{"formula": "FeGa", "sg": "P6/mmm", "xc": "PBEsol", "formation energy per atom [eV atom⁻¹]": -0.18}
{"formula": "FeSnF6", "sg": "R-3, No. 148", "xc": "r2SCAN", "near-Fermi-level density of states (DOS, window half-width ≈ 0.2 eV) [states/eV per atom]": 0.634, "spin polarization near the Fermi level [%]": -98.18, "highest spin moment of any atom [μ_B]": 3.627}